Relaxed structures from a DFT study of a neutral Sn atom on Ga's site in clean GaAs(111)A-2×2

They can include metastable forms and reference structures, such as a clean host or a free molecule. Learned potentials proposed many of the starting structures, and made any amorphous part.

A slab (As60Ga56H9Sn), relaxed in r2SCAN+rVV10 with the first 33 atoms held:
126
Lattice="13.834 0 0 6.917 11.9806 0 0 0 27.5" pbc="T T F"
H 11.528 0 6
H 1.153 1.997 6
H 8.07 1.997 6
H 4.611 3.994 6
H 8.07 5.99 6
H 14.987 5.99 6
H 11.528 7.987 6
H 8.07 9.984 6
H 14.987 9.984 6
As 4.611 0 7.53
As 11.528 0 7.53
As 1.153 1.997 7.53
As 8.07 1.997 7.53
As 4.611 3.994 7.53
As 11.528 3.994 7.53
As 8.07 5.99 7.53
As 14.987 5.99 7.53
As 4.611 7.987 7.53
As 11.528 7.987 7.53
As 8.07 9.984 7.53
As 14.987 9.984 7.53
Ga 0 0 8.345
Ga 6.917 0 8.345
Ga 3.458 1.997 8.345
Ga 10.375 1.997 8.345
Ga 6.917 3.994 8.345
Ga 13.834 3.994 8.345
Ga 3.459 5.99 8.345
Ga 10.376 5.99 8.345
Ga 6.917 7.987 8.345
Ga 13.834 7.987 8.345
Ga 10.376 9.984 8.345
Ga 17.293 9.984 8.345
As 0 -0.001 10.773
As 6.968 0.002 10.791
As 3.435 2.039 10.792
As 10.35 1.954 10.792
As 6.917 3.994 10.775
As 13.886 3.993 10.79
As 3.434 5.947 10.793
As 10.35 6.032 10.791
As 6.967 7.984 10.791
As 13.834 7.988 10.773
As 10.35 9.94 10.792
As 17.267 10.027 10.791
Ga 2.328 -0.001 11.572
Ga 5.754 1.978 11.577
Ga 12.671 2.016 11.568
Ga 9.244 3.993 11.575
Ga 5.753 6.008 11.575
Ga 12.671 5.97 11.569
Ga 16.161 7.987 11.572
Ga 5.754 9.962 11.567
Ga 12.671 10.005 11.569
Ga 9.222 0.001 11.701
Ga 2.307 3.993 11.701
Ga 9.222 7.985 11.7
As 5.765 1.996 14.034
As 12.68 1.997 14.022
As 9.224 3.992 14.032
As 5.763 5.988 14.033
As 12.68 5.988 14.023
As 16.14 7.988 14.028
As 5.764 9.978 14.021
As 12.681 9.986 14.023
As 9.223 11.978 14.028
As 9.224 0.002 14.115
As 2.308 3.993 14.116
As 9.224 7.983 14.115
Ga 8.064 2.008 14.879
Ga 14.978 1.985 14.861
Ga 4.624 3.992 14.878
Ga 11.531 3.992 14.869
Ga 8.063 5.976 14.873
Ga 14.978 6 14.862
Ga 4.611 7.986 14.866
Ga 11.545 7.988 14.861
Ga 8.062 9.99 14.861
Ga 14.98 9.976 14.864
Ga 11.528 11.979 14.867
Ga 18.463 11.976 14.859
As 11.522 0.018 17.293
As 8.078 1.999 17.321
As 14.984 1.996 17.303
As 4.626 3.99 17.32
As 11.539 3.99 17.317
As 8.077 5.983 17.314
As 14.985 5.992 17.303
As 4.611 7.987 17.319
As 11.521 7.965 17.296
As 8.066 9.977 17.303
As 14.985 9.991 17.307
As 11.527 11.974 17.32
Ga 13.826 7.991 18.101
Ga 20.742 11.977 18.102
Ga 6.924 0.009 18.177
Ga 3.449 2.004 18.166
Ga 10.373 2.012 18.204
Ga 6.94 3.993 18.152
Ga 13.846 3.996 18.175
Ga 10.369 5.972 18.197
Ga 17.284 5.979 18.166
Ga 6.927 7.977 18.173
Ga 10.37 9.957 18.155
Ga 17.292 10.008 18.155
As 10.253 1.741 20.628
As 6.9 3.985 20.619
As 17.119 5.758 20.649
As 10.258 6.187 20.628
As 13.845 8.003 20.601
As 10.224 9.673 20.639
As 17.164 10.264 20.644
As 6.923 11.965 20.601
As 7.164 0.011 20.663
Ga 5.64 1.882 20.735
Ga 12.578 2.148 20.714
As 3.274 2.204 20.652
As 14.122 3.987 20.655
Ga 12.598 5.862 20.723
Ga 5.643 6.107 20.728
As 7.182 7.952 20.658
Ga 16.307 8.018 20.699
Ga 5.684 9.832 20.707
Ga 12.57 10.137 20.707
Ga 9.386 11.932 20.697
Sn 9.328 3.977 21.917

A slab (As60Ga56H9Sn, net moment 1 μB), relaxed in r2SCAN+rVV10 with the first 33 atoms held:
126
Lattice="13.834 0 0 6.917 11.9806 0 0 0 27.5" pbc="T T F"
H 11.528 0 6
H 1.153 1.997 6
H 8.07 1.997 6
H 4.611 3.994 6
H 8.07 5.99 6
H 14.987 5.99 6
H 11.528 7.987 6
H 8.07 9.984 6
H 14.987 9.984 6
As 4.611 0 7.53
As 11.528 0 7.53
As 1.153 1.997 7.53
As 8.07 1.997 7.53
As 4.611 3.994 7.53
As 11.528 3.994 7.53
As 8.07 5.99 7.53
As 14.987 5.99 7.53
As 4.611 7.987 7.53
As 11.528 7.987 7.53
As 8.07 9.984 7.53
As 14.987 9.984 7.53
Ga 0 0 8.345
Ga 6.917 0 8.345
Ga 3.458 1.997 8.345
Ga 10.375 1.997 8.345
Ga 6.917 3.994 8.345
Ga 13.834 3.994 8.345
Ga 3.459 5.99 8.345
Ga 10.376 5.99 8.345
Ga 6.917 7.987 8.345
Ga 13.834 7.987 8.345
Ga 10.376 9.984 8.345
Ga 17.293 9.984 8.345
As 0 -0.001 10.774
As 6.969 0.003 10.79
As 3.426 2.039 10.787
As 10.351 1.953 10.793
As 6.918 3.995 10.774
As 13.882 3.995 10.792
As 3.435 5.945 10.793
As 10.35 6.035 10.793
As 6.966 7.991 10.795
As 13.837 7.989 10.772
As 10.351 9.938 10.793
As 17.269 10.026 10.791
Ga 5.745 1.979 11.559
Ga 12.671 2.014 11.571
Ga 9.247 3.993 11.573
Ga 5.756 6.011 11.575
Ga 12.671 5.975 11.568
Ga 16.165 7.985 11.571
Ga 12.673 10.005 11.568
Ga 19.586 9.969 11.582
Ga 9.244 11.977 11.572
Ga 16.137 3.993 11.7
Ga 9.221 7.986 11.706
Ga 16.143 11.978 11.699
As 5.747 1.996 14.01
As 12.689 1.992 14.03
As 9.227 3.994 14.034
As 5.769 5.992 14.032
As 12.686 5.997 14.024
As 16.148 7.984 14.026
As 12.686 9.985 14.022
As 19.594 9.991 14.043
As 9.222 11.976 14.027
As 2.304 3.991 14.114
As 9.222 7.985 14.121
As 16.142 11.971 14.115
Ga 8.051 1.998 14.817
Ga 11.542 3.991 14.843
Ga 11.537 0.012 14.886
Ga 1.154 1.981 14.875
Ga 4.622 3.996 14.864
Ga 8.066 5.977 14.883
Ga 14.987 6.001 14.868
Ga 4.616 7.987 14.873
Ga 11.544 7.993 14.864
Ga 8.063 9.993 14.874
Ga 14.982 9.962 14.868
Ga 11.527 11.975 14.861
As 11.529 0.003 17.346
As 1.163 1.984 17.317
As 7.916 1.964 17.255
As 4.593 4 17.302
As 11.634 4.104 17.3
As 8.088 5.968 17.323
As 15.016 6.006 17.308
As 4.629 7.991 17.323
As 11.539 8.01 17.299
As 8.06 9.975 17.314
As 14.999 9.97 17.309
As 11.499 11.97 17.311
Ga 6.882 4.001 18.136
Ga 13.84 7.982 18.117
Ga 6.931 11.977 18.149
Ga 3.46 2.003 18.178
Ga 13.925 4 18.202
Ga 3.471 5.995 18.175
Ga 10.387 6.042 18.202
Ga 6.941 7.968 18.178
Ga 10.359 9.971 18.173
Ga 17.292 9.979 18.195
Ga 13.795 11.922 18.169
Sn 10.278 2.135 18.397
As 6.951 3.948 20.618
Ga 9.448 3.9 20.623
As 13.865 7.957 20.611
As 6.97 11.933 20.637
As 14.139 11.964 20.639
Ga 5.689 1.822 20.708
As 3.33 2.208 20.663
As 14.174 3.993 20.672
As 3.351 5.709 20.655
Ga 12.613 5.809 20.722
Ga 5.715 6.1 20.718
As 10.258 6.174 20.667
Ga 16.35 7.95 20.706
As 7.235 7.954 20.659
As 10.271 9.692 20.657
Ga 5.703 9.79 20.727
Ga 12.629 10.103 20.705
As 17.175 10.198 20.679
Ga 9.447 11.934 20.706
Ga 12.702 2.108 20.861
As 10.369 1.676 21.057

A slab (As60Ga56H9Sn), relaxed in r2SCAN+rVV10 with the first 33 atoms held:
126
Lattice="13.834 0 0 6.917 11.9806 0 0 0 27.5" pbc="T T F"
H 11.528 0 6
H 1.153 1.997 6
H 8.07 1.997 6
H 4.611 3.994 6
H 8.07 5.99 6
H 14.987 5.99 6
H 11.528 7.987 6
H 8.07 9.984 6
H 14.987 9.984 6
As 4.611 0 7.53
As 11.528 0 7.53
As 1.153 1.997 7.53
As 8.07 1.997 7.53
As 4.611 3.994 7.53
As 11.528 3.994 7.53
As 8.07 5.99 7.53
As 14.987 5.99 7.53
As 4.611 7.987 7.53
As 11.528 7.987 7.53
As 8.07 9.984 7.53
As 14.987 9.984 7.53
Ga 0 0 8.345
Ga 6.917 0 8.345
Ga 3.458 1.997 8.345
Ga 10.375 1.997 8.345
Ga 6.917 3.994 8.345
Ga 13.834 3.994 8.345
Ga 3.459 5.99 8.345
Ga 10.376 5.99 8.345
Ga 6.917 7.987 8.345
Ga 13.834 7.987 8.345
Ga 10.376 9.984 8.345
Ga 17.293 9.984 8.345
As 6.966 -0.001 10.792
As 13.832 0 10.775
As 3.428 2.043 10.791
As 10.35 1.954 10.794
As 6.915 3.993 10.775
As 13.884 3.994 10.792
As 3.434 5.947 10.793
As 10.35 6.037 10.793
As 6.97 7.981 10.789
As 13.834 7.99 10.774
As 10.35 9.941 10.793
As 17.267 10.028 10.792
Ga 2.327 0.001 11.572
Ga 5.748 1.976 11.565
Ga 12.671 2.016 11.573
Ga 9.245 3.996 11.569
Ga 5.753 6.008 11.576
Ga 12.672 5.973 11.567
Ga 16.162 7.987 11.573
Ga 5.756 9.957 11.561
Ga 12.669 10.003 11.575
Ga 9.222 0.001 11.701
Ga 16.139 3.996 11.704
Ga 9.223 7.989 11.704
As 2.305 0.004 14.029
As 5.748 1.998 14.02
As 12.684 2 14.035
As 9.219 4.005 14.03
As 5.762 5.992 14.034
As 12.684 6.002 14.024
As 16.138 7.989 14.029
As 5.77 9.969 14.015
As 12.677 9.986 14.032
As 16.138 3.998 14.119
As 9.221 7.991 14.119
As 16.136 11.979 14.12
Ga 8.052 2.013 14.83
Ga 11.53 4.006 14.841
Ga 18.466 11.965 14.83
Ga 4.607 0 14.874
Ga 1.153 1.989 14.876
Ga 4.622 3.997 14.877
Ga 8.059 5.989 14.88
Ga 14.98 6.005 14.877
Ga 11.537 7.99 14.877
Ga 18.44 7.986 14.873
Ga 8.064 10.001 14.874
Ga 14.975 9.968 14.873
As 4.592 0.002 17.327
As 1.163 1.999 17.318
As 7.916 2.013 17.282
As 4.592 3.994 17.317
As 11.587 4.121 17.307
As 8.073 6 17.323
As 14.989 6.013 17.321
As 4.614 7.965 17.326
As 11.524 7.997 17.317
As 8.078 9.982 17.317
As 14.988 9.98 17.313
As 18.52 11.831 17.275
Ga 13.826 7.99 18.131
Ga 6.972 11.972 18.146
Ga 3.462 2.001 18.202
Sn 10.363 1.975 18.178
Ga 6.881 4.043 18.155
Ga 13.894 4.005 18.2
Ga 10.352 6.045 18.235
Ga 17.282 5.982 18.188
Ga 6.923 7.996 18.184
Ga 17.273 9.919 18.213
Ga 10.37 9.979 18.184
Ga 13.807 11.945 18.193
As 13.827 0.014 20.631
As 6.893 4.019 20.637
As 13.824 8.014 20.62
Ga 2.48 0.026 20.695
As 7.192 0.021 20.663
Ga 5.66 1.863 20.693
As 3.305 2.27 20.681
As 14.12 4.027 20.679
Ga 9.36 4.058 20.733
As 17.133 5.77 20.671
Ga 12.588 5.871 20.693
Ga 5.655 6.175 20.733
As 10.232 6.28 20.709
As 7.192 8.009 20.665
Ga 16.301 8.012 20.69
As 10.221 9.762 20.668
Ga 19.495 9.847 20.695
Ga 12.58 10.156 20.73
As 17.138 10.256 20.676
As 10.226 1.805 20.819
Ga 12.621 2.169 20.776

A slab (As60Ga56H9Sn), relaxed in r2SCAN+rVV10 with the first 33 atoms held:
126
Lattice="13.834 0 0 6.917 11.9806 0 0 0 27.5" pbc="T T F"
H 11.528 0 6
H 1.153 1.997 6
H 8.07 1.997 6
H 4.611 3.994 6
H 8.07 5.99 6
H 14.987 5.99 6
H 11.528 7.987 6
H 8.07 9.984 6
H 14.987 9.984 6
As 4.611 0 7.53
As 11.528 0 7.53
As 1.153 1.997 7.53
As 8.07 1.997 7.53
As 4.611 3.994 7.53
As 11.528 3.994 7.53
As 8.07 5.99 7.53
As 14.987 5.99 7.53
As 4.611 7.987 7.53
As 11.528 7.987 7.53
As 8.07 9.984 7.53
As 14.987 9.984 7.53
Ga 0 0 8.345
Ga 6.917 0 8.345
Ga 3.458 1.997 8.345
Ga 10.375 1.997 8.345
Ga 6.917 3.994 8.345
Ga 13.834 3.994 8.345
Ga 3.459 5.99 8.345
Ga 10.376 5.99 8.345
Ga 6.917 7.987 8.345
Ga 13.834 7.987 8.345
Ga 10.376 9.984 8.345
Ga 17.293 9.984 8.345
As 0 0.001 10.776
As 3.431 2.041 10.793
As 10.352 1.952 10.792
As 6.916 3.995 10.776
As 13.88 3.994 10.79
As 3.432 5.947 10.791
As 10.351 6.036 10.793
As 6.968 7.988 10.791
As 13.833 7.988 10.776
As 10.352 9.944 10.79
As 17.269 10.025 10.791
As 13.884 11.979 10.792
Ga 2.328 0 11.574
Ga 5.752 1.976 11.567
Ga 12.67 2.016 11.578
Ga 9.247 3.994 11.567
Ga 5.752 6.011 11.57
Ga 12.67 5.972 11.574
Ga 16.161 7.986 11.573
Ga 5.754 9.965 11.573
Ga 12.67 10.003 11.577
Ga 16.134 3.995 11.696
Ga 9.224 7.992 11.696
Ga 16.141 11.978 11.696
As 2.305 0.002 14.031
As 5.757 1.991 14.028
As 12.681 1.999 14.036
As 9.231 3.997 14.028
As 5.759 6 14.031
As 12.68 5.992 14.031
As 16.139 7.989 14.029
As 12.679 9.986 14.036
As 19.597 9.986 14.029
As 16.125 3.996 14.109
As 9.228 8.001 14.109
As 16.146 11.97 14.11
Ga 8.066 2.003 14.825
Ga 4.614 3.995 14.832
Ga 8.067 5.989 14.832
Ga 11.545 0.001 14.877
Ga 1.146 1.984 14.879
Ga 11.535 3.997 14.878
Ga 14.978 6.008 14.876
Ga 11.543 7.986 14.879
Ga 18.439 7.998 14.874
Ga 8.059 10 14.876
Ga 14.978 9.97 14.877
Ga 11.522 11.977 14.879
As 8.142 1.871 17.278
As 14.984 1.996 17.318
As 4.477 3.988 17.282
As 11.534 3.996 17.333
As 14.968 5.997 17.318
As 8.141 6.103 17.283
As 11.53 7.989 17.318
As 18.439 7.999 17.329
As 8.073 10.003 17.318
As 15 9.965 17.316
As 11.523 11.978 17.333
As 18.455 11.96 17.317
Ga 0.005 0 18.129
Ga 13.831 7.983 18.129
Ga 3.431 1.955 18.23
Ga 10.427 1.979 18.199
Sn 6.927 3.974 18.151
Ga 13.848 3.994 18.188
Ga 10.425 5.992 18.229
Ga 17.254 6.027 18.193
Ga 6.905 8.038 18.194
Ga 10.368 9.971 18.188
Ga 17.29 9.988 18.211
Ga 13.823 11.927 18.199
As 13.828 0.016 20.617
As 13.825 8.001 20.617
Ga 2.468 0.011 20.699
As 7.195 0.007 20.671
Ga 5.647 1.83 20.71
As 10.231 1.761 20.671
Ga 12.595 2.163 20.731
As 3.298 2.256 20.701
Ga 9.427 4.013 20.715
As 14.115 4.01 20.667
As 17.132 5.763 20.67
Ga 12.592 5.855 20.696
As 10.232 6.26 20.701
As 7.196 8.013 20.671
Ga 16.299 8.013 20.698
As 10.223 9.75 20.667
Ga 19.497 9.859 20.695
Ga 12.582 10.142 20.731
As 17.139 10.251 20.688
As 6.909 4.008 20.778
Ga 5.646 6.196 20.751

A slab (As60Ga56H9Sn), relaxed in r2SCAN+rVV10 with the first 33 atoms held:
126
Lattice="13.834 0 0 6.917 11.9806 0 0 0 27.5" pbc="T T F"
H 11.528 0 6
H 1.153 1.997 6
H 8.07 1.997 6
H 4.611 3.994 6
H 8.07 5.99 6
H 14.987 5.99 6
H 11.528 7.987 6
H 8.07 9.984 6
H 14.987 9.984 6
As 4.611 0 7.53
As 11.528 0 7.53
As 1.153 1.997 7.53
As 8.07 1.997 7.53
As 4.611 3.994 7.53
As 11.528 3.994 7.53
As 8.07 5.99 7.53
As 14.987 5.99 7.53
As 4.611 7.987 7.53
As 11.528 7.987 7.53
As 8.07 9.984 7.53
As 14.987 9.984 7.53
Ga 0 0 8.345
Ga 6.917 0 8.345
Ga 3.458 1.997 8.345
Ga 10.375 1.997 8.345
Ga 6.917 3.994 8.345
Ga 13.834 3.994 8.345
Ga 3.459 5.99 8.345
Ga 10.376 5.99 8.345
Ga 6.917 7.987 8.345
Ga 13.834 7.987 8.345
Ga 10.376 9.984 8.345
Ga 17.293 9.984 8.345
As 3.416 2.045 10.789
As 10.361 1.955 10.794
As 6.913 4 10.776
As 13.884 3.994 10.794
As 3.433 5.948 10.794
As 10.355 6.052 10.789
As 6.966 7.988 10.794
As 13.835 7.985 10.777
As 10.35 9.941 10.793
As 17.271 10.021 10.788
As 6.918 11.979 10.777
As 13.877 11.973 10.794
Ga 5.74 1.976 11.532
Ga 9.252 4.004 11.532
Ga 12.682 2.014 11.583
Ga 5.749 6.016 11.582
Ga 12.673 5.969 11.583
Ga 16.16 7.986 11.583
Ga 5.756 9.965 11.583
Ga 12.666 9.992 11.583
Ga 9.245 11.978 11.583
Ga 16.137 4.002 11.712
Ga 9.217 7.994 11.712
Ga 16.142 11.977 11.667
As 2.293 -0.001 14.039
As 5.628 1.997 13.995
As 12.69 1.999 14.04
As 9.292 4.112 13.995
As 5.76 5.999 14.039
As 12.69 6.002 14.039
As 16.146 7.975 14.038
As 5.772 9.973 14.038
As 12.676 9.978 14.04
As 16.124 3.999 14.125
As 9.226 8.004 14.125
As 16.206 11.866 14.085
Ga 1.153 1.986 14.901
Sn 8.061 2.013 14.912
Ga 4.592 4.034 14.91
Ga 11.581 4.002 14.913
Ga 8.045 6.028 14.91
Ga 14.979 6.006 14.901
Ga 11.538 7.982 14.901
Ga 18.443 7.992 14.902
Ga 14.96 9.922 14.91
Ga 8.062 9.999 14.901
Ga 11.496 11.94 14.913
Ga 18.512 11.973 14.91
As 1.16 2 17.334
As 4.599 3.988 17.342
As 8.08 5.999 17.341
As 14.98 6.004 17.337
As 4.615 7.981 17.348
As 11.522 7.982 17.335
As 8.061 9.996 17.338
As 14.997 9.978 17.34
As 18.446 11.968 17.341
As 11.537 3.995 17.357
As 11.523 11.974 17.356
As 8.063 2.008 17.503
Ga 0.005 0.006 18.152
Ga 3.454 1.993 18.219
Ga 10.423 1.987 18.241
Ga 6.888 4.044 18.186
Ga 13.856 3.999 18.207
Ga 10.38 5.992 18.219
Ga 17.28 5.988 18.206
Ga 6.925 7.997 18.207
Ga 13.826 7.986 18.151
Ga 10.361 9.967 18.206
Ga 17.298 9.974 18.216
Ga 13.818 11.936 18.242
As 13.832 0.015 20.635
As 13.828 7.999 20.635
Ga 2.477 0.008 20.706
As 7.191 0.002 20.708
As 10.244 1.764 20.709
Ga 5.672 1.859 20.703
As 3.311 2.252 20.693
As 6.907 4.017 20.663
Ga 9.393 4.007 20.712
As 14.126 4.011 20.681
Ga 12.593 5.849 20.699
As 17.142 5.756 20.682
As 10.232 6.247 20.693
As 7.199 8.004 20.682
Ga 16.308 7.999 20.706
As 10.222 9.743 20.682
Ga 19.507 9.848 20.699
As 17.145 10.242 20.689
Ga 12.605 2.165 20.773
Ga 5.666 6.167 20.768
Ga 12.582 10.137 20.773

A slab (As60Ga56H9Sn), relaxed in r2SCAN+rVV10 with the first 33 atoms held:
126
Lattice="13.834 0 0 6.917 11.9806 0 0 0 27.5" pbc="T T F"
H 11.528 0 6
H 1.153 1.997 6
H 8.07 1.997 6
H 4.611 3.994 6
H 8.07 5.99 6
H 14.987 5.99 6
H 11.528 7.987 6
H 8.07 9.984 6
H 14.987 9.984 6
As 4.611 0 7.53
As 11.528 0 7.53
As 1.153 1.997 7.53
As 8.07 1.997 7.53
As 4.611 3.994 7.53
As 11.528 3.994 7.53
As 8.07 5.99 7.53
As 14.987 5.99 7.53
As 4.611 7.987 7.53
As 11.528 7.987 7.53
As 8.07 9.984 7.53
As 14.987 9.984 7.53
Ga 0 0 8.345
Ga 6.917 0 8.345
Ga 3.458 1.997 8.345
Ga 10.375 1.997 8.345
Ga 6.917 3.994 8.345
Ga 13.834 3.994 8.345
Ga 3.459 5.99 8.345
Ga 10.376 5.99 8.345
Ga 6.917 7.987 8.345
Ga 13.834 7.987 8.345
Ga 10.376 9.984 8.345
Ga 17.293 9.984 8.345
As 10.347 1.945 10.794
As 3.433 2.043 10.794
As 6.904 3.994 10.773
As 13.893 3.993 10.794
As 3.435 5.947 10.793
As 10.344 6.044 10.794
As 6.966 7.987 10.793
As 13.84 7.999 10.773
As 10.351 9.941 10.793
As 17.266 10.029 10.794
As 6.923 11.971 10.773
As 13.883 11.979 10.793
Ga 12.675 2.008 11.536
Ga 9.238 3.993 11.533
Ga 12.674 5.978 11.533
Ga 2.334 0.002 11.582
Ga 5.751 1.972 11.582
Ga 5.753 6.014 11.585
Ga 16.168 7.986 11.583
Ga 12.667 10.006 11.585
Ga 19.583 9.961 11.582
Ga 2.315 3.995 11.711
Ga 9.217 7.997 11.711
Ga 16.133 11.973 11.711
As 12.744 1.887 14.002
As 5.747 1.996 14.039
As 9.09 3.997 13.998
As 5.748 5.996 14.042
As 12.744 6.107 13.998
As 16.148 8.002 14.038
As 5.766 9.972 14.038
As 12.684 10.001 14.042
As 9.232 11.973 14.038
As 2.312 3.997 14.125
As 9.217 7.998 14.124
As 16.133 11.977 14.125
Ga 4.609 0.004 14.902
Ga 1.199 1.98 14.913
Ga 8.028 1.971 14.912
Ga 4.627 3.995 14.903
Sn 11.525 3.998 14.913
Ga 8.03 6.023 14.914
Ga 15.03 6.014 14.912
Ga 11.52 8.038 14.914
Ga 18.443 7.991 14.901
Ga 8.058 10.004 14.9
Ga 14.977 9.971 14.903
Ga 18.437 11.932 14.913
As 4.611 0.001 17.348
As 1.167 1.99 17.343
As 8.055 2.006 17.346
As 4.606 3.988 17.336
As 8.069 5.993 17.344
As 14.986 6.008 17.345
As 11.526 7.989 17.344
As 18.444 7.988 17.347
As 8.065 9.993 17.336
As 14.994 9.986 17.335
As 18.445 11.965 17.343
As 11.528 3.995 17.505
Ga 10.339 1.939 18.235
Ga 3.469 1.993 18.224
Ga 6.909 3.996 18.154
Ga 13.902 3.997 18.234
Ga 3.458 5.985 18.202
Ga 6.922 7.998 18.202
Ga 13.836 7.996 18.154
Ga 10.364 9.985 18.202
Ga 17.29 9.973 18.223
Ga 6.92 11.976 18.154
Ga 13.839 11.978 18.202
Ga 10.348 6.037 18.26
As 13.826 0.014 20.633
As 6.903 4.011 20.635
As 13.826 8.007 20.634
Ga 2.473 0.019 20.704
As 7.193 0.019 20.679
As 10.222 1.768 20.71
Ga 5.666 1.862 20.7
As 3.307 2.261 20.697
Ga 9.379 4.014 20.712
As 14.112 4.013 20.709
As 17.138 5.761 20.681
Ga 12.586 5.864 20.707
Ga 5.665 6.163 20.738
As 10.222 6.256 20.732
As 7.193 8.007 20.68
Ga 16.306 8.005 20.704
As 10.222 9.755 20.679
Ga 19.498 9.849 20.699
Ga 12.582 10.156 20.739
As 17.139 10.247 20.697
Ga 12.589 2.16 20.753
